Relaxed structures from a DFT study of Bi on B's site in BAs (F-43m)

They can include metastable forms and reference structures, such as a clean host or a free molecule. Learned potentials proposed many of the starting structures, and made any amorphous part.

A periodic cell (As128B127Bi, charge +2), relaxed in DD-r2SCAN (10.7% exact exchange):
256
Lattice="-9.5469 9.5469 9.5469 9.5469 -9.5469 9.5469 9.5469 9.5469 -9.5469" pbc="T T T"
As 8.101 8.102 -8.101
B 9.555 7.086 -7.086
B 7.085 9.557 -7.086
As 8.345 5.911 -5.911
As 5.91 8.346 -5.911
B 4.771 4.773 -4.772
B 7.153 7.154 -4.754
B 9.552 4.742 -4.742
B 4.741 9.554 -4.742
As 3.579 3.58 -3.58
As 8.353 3.564 -3.563
As 13.114 3.586 -3.586
As 5.96 5.961 -3.568
As 10.737 5.964 -3.572
As 3.563 8.354 -3.563
As 8.349 8.35 -3.569
As 5.963 10.739 -3.572
As 3.585 13.115 -3.586
B 4.781 2.392 -2.392
B 9.547 2.378 -2.378
B 14.301 2.393 -2.393
B 2.391 4.782 -2.392
B 7.163 4.771 -2.383
B 11.929 4.776 -2.382
B 4.77 7.164 -2.383
B 9.546 7.159 -2.382
B 2.377 9.548 -2.378
B 7.158 9.548 -2.382
B 4.774 11.93 -2.382
B 2.392 14.302 -2.393
As 3.602 1.193 -1.192
As 8.355 1.19 -1.19
As 13.115 1.196 -1.196
As 1.192 3.603 -1.192
As 5.974 3.583 -1.191
As 10.737 3.58 -1.192
As 3.582 5.975 -1.191
As 8.354 5.967 -1.191
As 1.189 8.356 -1.19
As 5.966 8.355 -1.191
As 3.579 10.738 -1.192
As 1.195 13.116 -1.196
Bi -0.001 0 0
B 4.789 0 0
B 9.546 0 0
B 14.302 0 0
B 7.164 2.387 0
B 11.928 2.387 0.001
B 2.459 2.46 -0.009
B -0.001 4.79 0
B 4.803 4.805 -0.006
B 9.546 4.773 0
B 2.386 7.165 0
B 7.167 7.169 -0.001
B -0.001 9.547 0
B 4.772 9.547 0
B 2.386 11.929 0.001
B -0.001 14.303 0
As 3.602 -1.193 1.193
As 8.355 -1.19 1.19
As 13.115 -1.197 1.197
As 5.976 1.196 1.197
As 10.737 1.19 1.19
As 15.49 1.193 1.193
As -1.194 3.603 1.193
As 3.635 3.636 1.202
As 8.355 3.58 1.192
As 13.118 3.583 1.192
As 1.195 5.978 1.197
As 5.982 5.983 1.193
As 10.738 5.967 1.191
As -1.191 8.356 1.19
As 3.579 8.356 1.192
As 8.356 8.357 1.191
As 1.189 10.738 1.19
As 5.966 10.739 1.191
As -1.198 13.116 1.197
As 3.582 13.119 1.192
As 1.192 15.491 1.193
As 1.444 1.445 1.446
B 4.781 -2.392 2.393
B 9.547 -2.378 2.379
B 14.301 -2.393 2.393
B 7.164 -0.001 2.388
B 11.928 0.001 2.388
B 4.791 2.393 2.393
B 9.545 2.378 2.379
B 14.311 2.392 2.393
B -2.393 4.782 2.393
B 2.392 4.792 2.393
B 7.162 4.775 2.383
B 11.928 4.771 2.384
B -0.002 7.165 2.388
B 4.774 7.163 2.383
B 9.545 7.159 2.383
B -2.38 9.548 2.379
B 2.377 9.546 2.379
B 7.158 9.546 2.383
B -0.001 11.929 2.388
B 4.77 11.929 2.384
B -2.394 14.302 2.393
B 2.391 14.312 2.393
B 2.459 -0.01 2.461
B -0.011 2.46 2.461
As 3.579 -3.58 3.581
As 8.353 -3.564 3.564
As 13.114 -3.586 3.587
As 1.192 -1.193 3.603
As 5.974 -1.192 3.583
As 10.737 -1.192 3.58
As -1.194 1.193 3.603
As 3.635 1.201 3.636
As 8.355 1.192 3.58
As 13.118 1.192 3.583
As -3.581 3.58 3.581
As 1.2 3.636 3.636
As 5.977 3.586 3.587
As 10.738 3.564 3.564
As -1.193 5.975 3.583
As 3.585 5.979 3.587
As 8.354 5.964 3.573
As -3.565 8.354 3.564
As 1.191 8.356 3.58
As 5.963 8.355 3.573
As -1.193 10.738 3.58
As 3.563 10.74 3.564
As -3.587 13.115 3.587
As 1.19 13.119 3.583
B 9.552 -4.742 4.743
B 9.539 4.742 4.743
B 4.741 9.54 4.743
B -4.744 9.553 4.743
B 4.771 -4.773 4.773
B 2.391 -2.392 4.782
B 7.163 -2.383 4.772
B 11.929 -2.383 4.776
B -0.001 0 4.791
B 4.803 -0.007 4.805
B 9.546 0 4.774
B -2.393 2.392 4.782
B 2.392 2.393 4.793
B 7.162 2.382 4.776
B 11.928 2.383 4.772
B -4.774 4.773 4.773
B -0.008 4.805 4.805
B 4.773 4.774 4.775
B -2.385 7.164 4.772
B 2.381 7.163 4.776
B 7.154 7.155 4.765
B -0.001 9.547 4.774
B -2.384 11.93 4.776
B 2.382 11.929 4.772
As 8.345 -5.911 5.911
As 10.747 5.911 5.911
As -5.912 8.346 5.911
As 8.353 8.354 5.944
As 5.91 10.748 5.911
As 5.96 -3.568 5.961
As 10.737 -3.572 5.964
As 3.582 -1.192 5.975
As 8.354 -1.191 5.968
As 1.195 1.196 5.978
As 5.982 1.193 5.984
As 10.738 1.191 5.968
As -1.193 3.583 5.975
As 3.585 3.586 5.979
As 8.354 3.572 5.964
As -3.57 5.961 5.961
As 1.192 5.983 5.984
As 5.966 5.967 5.967
As -1.192 8.355 5.968
As 3.571 8.355 5.964
As -3.573 10.739 5.964
As 1.19 10.739 5.968
B 9.555 -7.087 7.087
B 9.536 7.086 7.087
B 7.085 9.537 7.087
B -7.088 9.557 7.087
B 7.153 -4.755 7.154
B 4.77 -2.383 7.165
B 9.546 -2.382 7.16
B 2.386 -0.001 7.165
B 7.167 -0.001 7.169
B -0.002 2.387 7.165
B 4.774 2.382 7.164
B 9.545 2.382 7.16
B -2.385 4.771 7.165
B 2.381 4.775 7.164
B 7.154 4.765 7.155
B -4.756 7.154 7.154
B -0.002 7.169 7.169
B 4.764 7.155 7.155
B -2.383 9.547 7.16
B 2.381 9.546 7.16
As 8.101 -8.102 8.102
As -8.103 8.102 8.102
As 5.91 -5.911 8.346
As -5.912 5.911 8.346
As 3.563 -3.564 8.355
As 8.349 -3.569 8.351
As 1.189 -1.19 8.356
As 5.966 -1.191 8.355
As -1.191 1.19 8.356
As 3.579 1.192 8.356
As 8.356 1.191 8.357
As -3.565 3.564 8.355
As 1.191 3.58 8.356
As 5.963 3.572 8.356
As 8.353 5.944 8.355
As -1.192 5.967 8.355
As 3.571 5.964 8.356
As -3.571 8.35 8.351
As 1.19 8.357 8.357
As 5.943 8.354 8.355
B 2.377 -2.378 9.549
B 7.158 -2.382 9.548
B -0.001 0 9.547
B 4.772 0 9.547
B -2.38 2.378 9.549
B 2.377 2.378 9.546
B 7.158 2.382 9.547
B 4.741 4.742 9.541
B -0.001 4.773 9.547
B 7.085 7.086 9.538
B -2.383 7.159 9.548
B 2.381 7.159 9.547
B 7.085 -7.086 9.557
B 4.741 -4.742 9.554
B -4.744 4.742 9.554
B -7.088 7.086 9.557
As 5.963 -3.572 10.739
As 3.579 -1.192 10.738
As 1.189 1.19 10.738
As 5.966 1.191 10.739
As -1.193 3.58 10.738
As 3.563 3.564 10.74
As 5.91 5.911 10.749
As -3.573 5.964 10.739
As 1.19 5.967 10.739
B 4.774 -2.383 11.931
B 2.386 0.001 11.929
B -0.001 2.387 11.929
B 4.77 2.383 11.93
B -2.384 4.775 11.931
B 2.382 4.771 11.93
As 3.585 -3.586 13.116
As 1.195 -1.197 13.117
As -1.198 1.196 13.117
As 3.582 1.192 13.119
As -3.587 3.586 13.116
As 1.19 3.583 13.12
B 2.392 -2.393 14.302
B -0.001 0 14.304
B -2.394 2.393 14.302
B 2.391 2.392 14.312
As 1.192 1.193 15.491

A periodic cell (As128B127Bi, charge +1, net moment 1 μB), relaxed in DD-r2SCAN (10.7% exact exchange):
256
Lattice="-9.5469 9.5469 9.5469 9.5469 -9.5469 9.5469 9.5469 9.5469 -9.5469" pbc="T T T"
As 8.077 8.078 -8.078
B 9.55 7.085 -7.085
B 7.084 9.551 -7.085
As 8.348 5.91 -5.91
As 5.909 8.349 -5.91
B 4.771 4.772 -4.772
B 7.152 7.154 -4.756
B 9.55 4.739 -4.739
B 4.738 9.551 -4.739
As 3.578 3.579 -3.579
As 8.354 3.562 -3.562
As 13.115 3.586 -3.585
As 5.96 5.961 -3.569
As 10.737 5.964 -3.573
As 3.561 8.355 -3.562
As 8.35 8.351 -3.572
As 5.963 10.738 -3.573
As 3.585 13.116 -3.585
B 4.779 2.39 -2.39
B 9.547 2.377 -2.376
B 14.302 2.393 -2.393
B 2.389 4.78 -2.39
B 7.163 4.771 -2.383
B 11.929 4.776 -2.383
B 4.769 7.164 -2.383
B 9.546 7.16 -2.383
B 2.376 9.548 -2.376
B 7.159 9.547 -2.383
B 4.775 11.93 -2.383
B 2.392 14.303 -2.393
As 3.595 1.194 -1.193
As 8.354 1.189 -1.189
As 13.118 1.196 -1.196
As 1.192 3.596 -1.193
As 5.973 3.583 -1.191
As 10.737 3.579 -1.191
As 3.582 5.974 -1.191
As 8.354 5.968 -1.191
As 1.188 8.355 -1.189
As 5.966 8.355 -1.191
As 3.578 10.738 -1.191
As 1.195 13.119 -1.196
Bi -0.001 0.002 0
B 4.784 0 0
B 9.546 0 0
B 14.307 0 0
B 7.162 2.387 0
B 11.929 2.387 0.001
B 2.461 2.462 -0.004
B -0.001 4.785 0
B 4.807 4.808 -0.004
B 9.546 4.773 0
B 2.386 7.164 0
B 7.169 7.17 0
B -0.001 9.547 0
B 4.772 9.547 0
B 2.386 11.93 0.001
B -0.001 14.308 0
As 3.595 -1.194 1.194
As 8.354 -1.189 1.19
As 13.118 -1.196 1.196
As 5.974 1.196 1.196
As 10.737 1.189 1.19
As 15.497 1.194 1.194
As -1.195 3.596 1.194
As 3.636 3.637 1.198
As 8.354 3.579 1.192
As 13.119 3.583 1.192
As 1.195 5.975 1.196
As 5.984 5.985 1.193
As 10.738 5.968 1.192
As -1.191 8.355 1.19
As 3.578 8.355 1.192
As 8.356 8.358 1.192
As 1.188 10.738 1.19
As 5.966 10.739 1.192
As -1.197 13.119 1.196
As 3.582 13.12 1.192
As 1.193 15.498 1.194
As 1.47 1.471 1.471
B 4.779 -2.39 2.391
B 9.547 -2.377 2.377
B 14.302 -2.393 2.394
B 7.162 0 2.387
B 11.929 0 2.387
B 4.79 2.393 2.394
B 9.545 2.377 2.377
B 14.312 2.39 2.39
B -2.391 4.78 2.391
B 2.392 4.791 2.394
B 7.163 4.776 2.383
B 11.929 4.771 2.383
B -0.001 7.164 2.387
B 4.775 7.164 2.383
B 9.545 7.16 2.384
B -2.378 9.548 2.377
B 2.376 9.546 2.377
B 7.159 9.547 2.384
B -0.001 11.93 2.387
B 4.769 11.93 2.383
B -2.395 14.303 2.394
B 2.389 14.314 2.391
B 2.461 -0.004 2.463
B -0.005 2.462 2.463
As 3.578 -3.579 3.58
As 8.354 -3.562 3.562
As 13.115 -3.586 3.586
As 1.193 -1.194 3.596
As 5.973 -1.191 3.584
As 10.737 -1.192 3.58
As -1.195 1.194 3.596
As 3.636 1.198 3.637
As 8.354 1.192 3.58
As 13.119 1.191 3.584
As -3.581 3.579 3.58
As 1.196 3.637 3.637
As 5.977 3.586 3.586
As 10.738 3.562 3.562
As -1.192 5.974 3.584
As 3.585 5.978 3.586
As 8.354 5.964 3.574
As -3.563 8.355 3.562
As 1.191 8.355 3.58
As 5.963 8.356 3.574
As -1.193 10.738 3.58
As 3.561 10.739 3.562
As -3.587 13.116 3.586
As 1.19 13.12 3.584
B 9.55 -4.739 4.739
B 9.542 4.739 4.74
B 4.738 9.543 4.739
B -4.74 9.551 4.74
B 4.771 -4.772 4.772
B 2.389 -2.39 4.781
B 7.163 -2.383 4.771
B 11.929 -2.383 4.777
B -0.001 0 4.786
B 4.807 -0.004 4.808
B 9.546 0 4.774
B -2.391 2.39 4.781
B 2.392 2.393 4.792
B 7.163 2.383 4.777
B 11.929 2.383 4.771
B -4.773 4.772 4.772
B -0.005 4.808 4.808
B 4.774 4.775 4.775
B -2.384 7.164 4.771
B 2.382 7.164 4.777
B 7.156 7.157 4.767
B -0.001 9.547 4.774
B -2.384 11.93 4.777
B 2.382 11.93 4.771
As 8.348 -5.91 5.91
As 10.743 5.91 5.91
As -5.911 8.349 5.911
As 5.909 10.744 5.91
As 5.96 -3.569 5.962
As 10.737 -3.573 5.964
As 3.582 -1.191 5.974
As 8.354 -1.192 5.968
As 1.195 1.196 5.975
As 5.984 1.192 5.986
As 10.738 1.191 5.968
As -1.192 3.583 5.974
As 3.585 3.586 5.979
As 8.355 3.573 5.964
As -3.57 5.961 5.962
As 1.191 5.985 5.986
As 5.966 5.968 5.968
As -1.193 8.355 5.968
As 3.572 8.356 5.964
As 8.352 8.353 5.951
As -3.574 10.738 5.964
As 1.19 10.739 5.968
B 9.55 -7.085 7.085
B 9.542 7.085 7.085
B 7.083 9.543 7.085
B -7.086 9.551 7.085
B 7.152 -4.756 7.154
B 4.769 -2.383 7.164
B 9.546 -2.383 7.16
B 2.386 0 7.164
B 7.169 -0.001 7.171
B -0.001 2.387 7.164
B 4.775 2.383 7.165
B 9.546 2.383 7.16
B -2.384 4.771 7.164
B 2.382 4.776 7.165
B 7.156 4.767 7.157
B -4.757 7.153 7.154
B -0.002 7.17 7.171
B 4.765 7.157 7.157
B -2.385 9.547 7.16
B 2.382 9.547 7.16
As 8.075 -8.077 8.076
As -8.079 8.077 8.078
As 5.909 -5.91 8.35
As -5.911 5.91 8.35
As 3.561 -3.562 8.355
As 8.35 -3.572 8.351
As 1.188 -1.189 8.356
As 5.967 -1.192 8.356
As -1.191 1.189 8.356
As 3.578 1.192 8.356
As 8.356 1.192 8.358
As -3.563 3.562 8.355
As 1.191 3.579 8.356
As 5.963 3.573 8.356
As -1.193 5.968 8.356
As 3.572 5.964 8.356
As 8.352 5.951 8.354
As -3.573 8.351 8.351
As 1.19 8.358 8.358
As 5.95 8.353 8.354
B 2.376 -2.377 9.548
B 7.159 -2.383 9.548
B -0.001 0 9.547
B 4.772 0 9.547
B -2.378 2.377 9.548
B 2.376 2.377 9.547
B 7.159 2.383 9.547
B 4.738 4.739 9.543
B -0.001 4.773 9.547
B 7.084 7.085 9.543
B -2.385 7.16 9.548
B 2.382 7.16 9.547
B 7.083 -7.085 9.551
B 4.738 -4.739 9.551
B -4.74 4.739 9.551
B -7.086 7.085 9.552
As 5.963 -3.573 10.739
As 3.578 -1.192 10.739
As 1.188 1.189 10.739
As 5.966 1.191 10.739
As -1.193 3.579 10.739
As 3.561 3.562 10.74
As 5.909 5.91 10.745
As -3.574 5.964 10.739
As 1.19 5.968 10.739
B 4.775 -2.383 11.93
B 2.386 0 11.931
B -0.001 2.387 11.931
B 4.769 2.383 11.93
B -2.384 4.776 11.93
B 2.382 4.771 11.93
As 3.585 -3.586 13.116
As 1.195 -1.196 13.12
As -1.197 1.196 13.12
As 3.582 1.191 13.121
As -3.587 3.586 13.116
As 1.19 3.583 13.121
B 2.392 -2.393 14.303
B -0.001 0 14.309
B -2.395 2.393 14.303
B 2.389 2.39 14.314
As 1.192 1.194 15.499

A periodic cell (As128B127Bi), relaxed in DD-r2SCAN (10.7% exact exchange):
256
Lattice="-9.5469 9.5469 9.5469 9.5469 -9.5469 9.5469 9.5469 9.5469 -9.5469" pbc="T T T"
As 10.738 8.352 -5.963
As 8.351 10.739 -5.963
B 14.316 4.775 -4.776
B 7.153 7.154 -4.76
B 11.933 7.159 -4.77
B 9.547 4.745 -4.745
B 4.744 9.549 -4.745
As 3.576 3.578 -3.577
As 8.354 3.565 -3.566
As 5.961 5.962 -3.572
As 10.738 5.965 -3.575
As 8.352 8.353 -3.577
As 5.964 10.739 -3.575
B 4.776 2.387 -2.387
B 9.546 2.378 -2.378
B 2.386 4.777 -2.387
B 7.163 4.77 -2.385
B 11.929 4.775 -2.384
B 4.769 7.164 -2.385
B 9.546 7.161 -2.386
B 2.377 9.547 -2.378
B 7.16 9.548 -2.386
B 4.774 11.93 -2.384
As 8.353 1.191 -1.19
As 13.12 1.195 -1.196
As 5.973 3.586 -1.192
As 10.738 3.579 -1.192
As 15.464 3.626 -1.198
As 3.585 5.974 -1.192
As 8.355 5.969 -1.193
As 13.111 5.981 -1.191
As 1.189 8.354 -1.19
As 5.968 8.356 -1.193
As 3.578 10.739 -1.192
As 1.194 13.121 -1.196
As 5.979 13.112 -1.191
As 3.625 15.466 -1.198
B 4.777 0.001 0.002
B 9.545 0.002 0.003
B 7.161 2.387 -0.001
B 11.93 2.386 0
B 16.639 2.445 -0.011
B 2.474 2.475 -0.011
B 0 4.778 0.002
B 4.825 4.826 -0.004
B 9.546 4.773 -0.001
B 14.291 4.801 0.002
B 2.386 7.162 -0.001
B 7.176 7.177 0
B 11.924 7.168 0
B 0.001 9.546 0.003
B 4.772 9.547 -0.001
B 2.385 11.931 0
B 7.167 11.925 0
B 4.8 14.292 0.002
B 2.444 16.64 -0.01
Bi 0.139 0.14 0.14
As 8.353 -1.19 1.191
As 13.12 -1.196 1.196
As 5.972 1.197 1.197
As 10.737 1.19 1.191
As 15.503 1.19 1.191
As 8.354 3.579 1.191
As 13.122 3.581 1.191
As 3.653 3.654 1.192
As 1.196 5.973 1.197
As 5.994 5.995 1.192
As 10.738 5.967 1.191
As -1.191 8.354 1.191
As 3.578 8.355 1.191
As 8.361 8.362 1.191
As 1.189 10.738 1.191
As 5.966 10.739 1.191
As -1.197 13.121 1.196
As 3.58 13.123 1.191
As 1.189 15.504 1.191
As 1.675 1.675 1.676
B 4.776 -2.388 2.387
B 9.546 -2.379 2.378
B 7.161 -0.001 2.387
B 11.93 0 2.387
B 16.639 -0.011 2.446
B 4.797 2.396 2.397
B 9.545 2.377 2.377
B 14.316 2.387 2.387
B -2.389 4.777 2.387
B 2.395 4.798 2.397
B 7.166 4.779 2.383
B 11.93 4.769 2.382
B -0.002 7.162 2.387
B 4.778 7.167 2.383
B 9.547 7.161 2.383
B -2.38 9.547 2.378
B 2.376 9.546 2.377
B 7.16 9.548 2.383
B -0.001 11.931 2.387
B 4.767 11.931 2.382
B 2.385 14.317 2.387
B -0.012 16.64 2.446
B 2.474 -0.012 2.476
B -0.013 2.475 2.476
As 3.577 -3.578 3.578
As 8.354 -3.566 3.565
As 5.973 -1.192 3.586
As 10.738 -1.193 3.579
As 15.464 -1.199 3.626
As 8.354 1.191 3.58
As 13.122 1.191 3.581
As -3.579 3.578 3.578
As 5.981 3.586 3.586
As 10.738 3.562 3.562
As -1.193 5.974 3.586
As 3.585 5.983 3.586
As 8.356 5.963 3.573
As 13.13 5.96 3.57
As 1.19 8.355 3.58
As 5.962 8.357 3.573
As 10.741 8.351 3.574
As -1.194 10.739 3.579
As 3.56 10.739 3.562
As 8.35 10.742 3.574
As 1.189 13.123 3.581
As 5.959 13.131 3.57
As -1.2 15.466 3.626
As 3.653 1.192 3.654
As 1.19 3.654 3.654
B 9.547 -4.746 4.745
B 9.544 4.74 4.74
B -4.747 9.549 4.745
B 4.739 9.546 4.74
B 14.316 -4.777 4.776
B 7.163 -2.386 4.77
B 11.929 -2.385 4.776
B 0 0.001 4.779
B 4.825 -0.005 4.826
B 9.546 -0.001 4.774
B -2.389 2.387 4.777
B 2.395 2.396 4.798
B 7.166 2.383 4.78
B 11.93 2.382 4.769
B -0.006 4.826 4.826
B 4.773 4.774 4.775
B 14.321 4.77 4.771
B -2.387 7.164 4.77
B 2.382 7.167 4.78
B 7.154 7.155 4.763
B 11.938 7.152 4.758
B -0.002 9.547 4.774
B 9.543 9.545 4.764
B -2.386 11.93 4.776
B 2.38 11.931 4.769
B 7.151 11.939 4.758
As 10.739 5.914 5.915
As 8.346 8.347 5.949
As 5.913 10.74 5.915
As 5.961 -3.572 5.962
As 10.738 -3.576 5.965
As 3.585 -1.192 5.974
As 8.355 -1.194 5.969
As 13.111 -1.192 5.981
As 1.196 1.197 5.973
As 5.994 1.191 5.996
As 10.738 1.191 5.967
As -1.193 3.586 5.974
As 3.585 3.586 5.983
As 8.356 3.572 5.964
As 13.13 3.57 5.961
As -3.573 5.962 5.962
As 1.19 5.995 5.996
As 5.964 5.965 5.966
As -1.195 8.356 5.969
As 3.571 8.357 5.964
As -3.577 10.739 5.965
As 1.19 10.739 5.967
As 3.568 13.131 5.961
B 9.533 7.085 7.085
B 7.084 9.534 7.086
B 7.153 -4.76 7.154
B 4.769 -2.386 7.165
B 9.546 -2.386 7.161
B 2.386 -0.001 7.163
B 7.176 -0.001 7.177
B -0.002 2.387 7.163
B 4.778 2.383 7.168
B 9.547 2.383 7.161
B -2.387 4.77 7.165
B 2.382 4.779 7.168
B 7.154 4.763 7.156
B 11.938 4.758 7.152
B -4.762 7.154 7.154
B -0.002 7.177 7.177
B 4.762 7.155 7.156
B -2.387 9.548 7.161
B 2.382 9.548 7.161
B 4.756 11.939 7.152
As 10.95 8.105 8.106
As 8.104 10.951 8.106
As 8.346 5.949 8.348
As 5.947 8.347 8.348
As 10.738 -5.963 8.352
As 8.352 -3.578 8.353
As 1.189 -1.19 8.354
As 5.968 -1.194 8.356
As -1.191 1.191 8.354
As 3.578 1.191 8.355
As 8.361 1.191 8.362
As 1.19 3.579 8.355
As 5.962 3.572 8.358
As -1.195 5.969 8.356
As 3.571 5.963 8.358
As -3.579 8.353 8.353
As 1.19 8.362 8.362
As -5.964 10.739 8.352
B 7.16 -2.386 9.548
B 0.001 0.002 9.546
B 4.772 -0.001 9.548
B 2.376 2.377 9.547
B 7.16 2.383 9.549
B 4.739 4.74 9.546
B -0.002 4.773 9.548
B 9.543 4.763 9.545
B 7.084 7.085 9.535
B -2.387 7.161 9.548
B 2.382 7.161 9.549
B 4.762 9.545 9.545
As 8.351 -5.963 10.739
As 5.964 -3.576 10.74
As 3.578 -1.193 10.739
As 1.189 1.19 10.739
As 5.966 1.191 10.74
As -1.194 3.579 10.739
As 3.56 3.562 10.74
As 5.913 5.914 10.74
As -3.577 5.965 10.74
As 1.19 5.967 10.74
As -5.964 8.352 10.739
As 8.104 8.105 10.951
B 4.774 -2.385 11.93
B 2.385 0 11.931
B -0.001 2.386 11.931
B 4.767 2.382 11.932
B -2.386 4.775 11.93
B 2.38 4.769 11.932
B 7.151 4.758 11.939
B 4.756 7.152 11.939
As 5.979 -1.192 13.112
As 3.58 1.191 13.123
As 1.189 3.581 13.123
As 5.959 3.57 13.131
As 3.568 5.96 13.131
B 2.385 2.387 14.318
As 3.625 -1.199 15.466
As 1.189 1.19 15.505
As -1.2 3.626 15.466
B 2.444 -0.011 16.641
B -0.012 2.445 16.641
